First-principles data

formula; symmetry; method; remark; bulk modulus B0 [GPa]
rhombohedral HgCd3STe3; R3m; PET-OMat-S (machine-learned potential); -; 37
Cd3Mg3S4Te2; P3m1; GGA-PBEsol; -; 50
monoclinic CuCdI3; C2/m; r2SCAN+D3(BJ); -; 21
cubic ordered CoSn0.25Si1.75; P-43m; GFN1-xTB (tight binding); -; 178
hexagonal TiIrGe; P-6m2; GGA-PBEsol; -; 212
Pd5Sn; R32; HSE; -; 167
rhombohedral BeHgMg2S4; R3m; GGA-PBEsol; -; 63
tetragonal YRh3P; I4mm; PET-OMAD-S (machine-learned potential); -; 175
rhombohedral LaZnPO; R-3m; GGA-PBEsol; -; 101
tetragonal TaCu2Al; P4/mmm; HSE; -; 154
tetragonal TaSiGe; P4/nmm; GGA-PBEsol; -; 172
tetragonal Mo2RhNi; P4/mmm; PET-OMat-S (machine-learned potential); -; 244
cubic MgScIrRh; F-43m; GGA-PBEsol; -; 157
Al2TaC3; P-3m1; HSE; -; 236
hexagonal CrP2; P63/mmc; GGA-PBEsol; -; 152
orthorhombic Li2GeO3; P212121; SevenNet-0 (machine-learned potential); -; 65
rhombohedral YCo2Zn; R3m; GGA-PBEsol; -; 101
trigonal InAlBAs3; P3m1; MACE-MPA-0 (machine-learned potential); -; 69
InGaAsBi; P-4m2; GGA-PBEsol; -; 48
orthorhombic RhPtZnIn; Pmmm; HSE; -; 176
WRuN; P2/m; PET-OMAD-S (machine-learned potential); -; 321
orthorhombic ordered Mg3In0.5Al0.5; Amm2; PET-OMAD-S (machine-learned potential); -; 41
orthorhombic Ge3C; Imm2; GGA-PBEsol; -; 102
cubic Ta6RuCo; Pm-3; GGA-PBEsol; -; 237
tetragonal NaAu2Cl3; I4/mmm; PET-OMat-S (machine-learned potential); doubtful: it relaxed to a cell whose proportions differ from the given one's by over 8%; 13
monoclinic MgLi2SiSSe3; Cm; GGA-PBEsol; -; 39
monoclinic K2Te5; C2/m; r²SCAN; -; 17
Al4PAs3; Amm2; GGA-PBEsol; -; 76
tetragonal SrMgPd2Ga; I-4m2; PET-OMAD-S (machine-learned potential); -; 72
TiAuAl; P-62m; MACE-MPA-0 (machine-learned potential); -; 138
monoclinic Li2AlIrO4; P2/m; GGA-PBEsol; -; 137
Ga3PBi2; P3m1; PET-OMAD-S (machine-learned potential); -; 47